the gas-phase ion-pair formation e⁻ + guan → CH3CHNC(N(CH3)2)NCH(CH3)2⁺ + CH3⁻ + e⁻ (parent molecule: the neutral radical of the N,N'-diisopropyl-2-dimethylamidoguanidinato ligand) was studied in r2SCAN-D4//ωB97X-D3(BJ) (remark: not checked against measurements), where its thermochemical threshold Eth(0 K) equals 8.03 eV.
Within PBE0-D3(BJ)//ωB97X-D3(BJ), the gas-phase dissociative ionization e⁻ + GeF3Br → GeF2Br⁺ + F + 2 e⁻ (remark: not checked against measurements) is found to have a thermochemical threshold Eth(0 K) of 14.20 eV.